Computed values

Formula & Space group & Case & Functional & Remark & Result \\
\hline
CaAu$_2$GaAl intermetallic & - & (100) surface slab, ca. 8 Å thick, outermost aluminum exchanged for indium & HSEsol+SOC & - & density of states within about 0.2 eV of the Fermi level 0.432 states/eV per atom \\
ordered HfSTe$_{0.5}$Se$_{0.5}$ & - & atomically thin sheet & MS2 & doubtful: it includes the strain energy of another functional's geometry & energy of formation -1.38 eV/atom \\
Pt$_3$Ni$_5$ intermetallic & P4/mmm, No. 123 & (110) facet, slab thickness = 7.5 Å & PBEsol & - & work function 5.33 eV \\
V6CrGe & Pm-3 & neutral V-on-Cr antisite, 32-atom cell, from the pure elements & PBEsol & - & defect formation energy 0.07 eV \\